First-principles data

We ran PBEsol + Kubo-Greenwood on Nb randomly substituted for Al in cubic ruthenium aluminide (RuAl) (Pm-3m, No. 221) (12% of Al sites, equivalent to 6.1 per 100 total lattice sites, no thermal vibrations, isotropic average) and found that its residual resistivity ρ0 is 28.0 μΩ·cm and its specific residual resistivity of the defects ρ0/c is 4.6 μΩ cm per % of sites. We ran r2SCAN + Kubo-Greenwood on PBEsol geometries on randomly placed Nb atoms on Al sites in NiAl (Pm-3m) (11.8 per 100 lattice sites, or 24% of the Al sites, begun with parallel moments, atoms at rest, averaged over directions, two spin channels in parallel) (remark: spin mixing could raise it; this functional tends to overestimate metals' moments) and found that its residual resistivity ρ0 is 114 μΩ·cm and its specific residual resistivity of the defects ρ0/c is 9.7 μΩ cm per % of sites. When Mo randomly substituted for Sc in cubic scandium trialuminide (Al₃Sc) (Pm-3m, No. 221) (12% of Sc sites, equivalent to 2.9 per 100 total lattice sites, no thermal vibrations, isotropic average) is calculated with PBEsol + Kubo-Greenwood, the residual resistivity ρ0 is 38.4 μΩ·cm and the specific residual resistivity of the defects ρ0/c is 13 μΩ cm per % of sites. When randomly placed Zn atoms on W sites in W (Im-3m) (3.0 per 100 lattice sites, atoms at rest, averaged over directions) is calculated with PBEsol + Kubo-Greenwood (remark: spin-orbit coupling, which is left out, would probably raise it), the residual resistivity ρ0 is 24.3 μΩ·cm and the specific residual resistivity of the defects ρ0/c is 8.1 μΩ cm per % of sites.